Computed values

Within r²SCAN, TaAu6Al (P4/mmm) (on the lattice of TaPt6Al) is found to have a density of states N(E) averaged over approximately E_F ± 0.2 eV of 0.481 states/eV per atom.
Within WC, CoPtSi4 (P4/mmm) is found to have a density of states N(E) averaged over approximately E_F ± 0.2 eV of 0.211 states/eV per atom.
intermetallic CoNi₂RhAl₄ (No. 47) was studied in PBEsol, where its density of states N(E) averaged over approximately E_F ± 0.2 eV equals 0.511 states/eV per atom, its VRH shear modulus G equals 83.63 GPa, its E_VRH equals 218.3 GPa, its ν (Hill average) equals 0.305, its longitudinal wave speed c_L in a polycrystal equals 6.675 km/s and its polycrystalline shear wave velocity equals 3.535 km/s.
Within HSE06, SnPb₄Ge₅ (tin lead germanide) (No. 160) is found to have a density of states N(E) averaged over approximately E_F ± 0.2 eV of 0.086 states/eV per atom.
WMoSi2C4 (P3m1) was studied in r2SCAN-L, where its density of states N(E) averaged over approximately E_F ± 0.2 eV equals 0.410 states/eV per atom.
intermetallic V₂Rh₃ (No. 71) was studied in vdW-DF-cx, where its density of states N(E) averaged over approximately E_F ± 0.2 eV equals 1.068 states/eV per atom.
antiperovskite Ca₃AuN ([001] axis strained uniaxially by +2.4%) was studied in PBEsol, where its density of states N(E) averaged over approximately E_F ± 0.2 eV equals 0.513 states/eV per atom, its strain energy per atom equals 3.980 meV/atom and its uniaxial stress σ (positive in tension) equals 2.333 GPa.
Ti3Ru (Cmcm) was studied in HSE06, where its density of states N(E) averaged over approximately E_F ± 0.2 eV equals 0.558 states/eV per atom.